DFT (PBEsol) gives Y4In2O (P21/m) (+1% biaxial strain in the (001) plane) a volume per atom of 26 A^3/atom.

AM05 gives orthorhombic Mg1 Sn2 Te4 Zn1 (Pmm2) a volume per atom of 35 A^3/atom.

r2SCAN meta-GGA predicts that Ca2Al3Ga5 (P2) has a volume per atom of 20 A^3/atom.

DFT (PBEsol) gives orthorhombic Cd2 Sn2 Sr3 (Immm) a volume per atom of 32 A^3/atom.